Simulation summary

We ran r²SCAN+rVV10 on a regular Si-O bond near the interface of amorphous SiO2 on β-Ga2O3(-201) (1.7 Å into the amorphous SiO2 from interface 1, total charge 0, reaction: Si-O + H2 → Si-H + H-O) (remark: one path at one site in one model; the bonds that change differ from those named; an end point may not be fully relaxed; more than one step, with one saddle converged; not checked against measurements) and found that its E_TS − E_FS is 1.58 eV. We ran harmonic transition-state theory on optB88-vdW//rev-vdW-DF2 on the dissociation Si2H6* → SiH3SiH2* + H* on the mixed Ni/Si-terminated NiSi(111) surface precovered with 1.9 dmap per nm² (1.54 nm² cell, dmap: 1-dimethylamino-2-propoxide) (remark: the same calculation in rev-vdW-DF2 missed its lab check on clean surfaces' barriers; the layer rearranges into a lower form than its reference; the layer has a lower arrangement that the search missed; the surface itself rearranges) and found that its log10 of the reverse rate constant in s⁻¹ at 300 °C, per site at unit coverages is 1.2.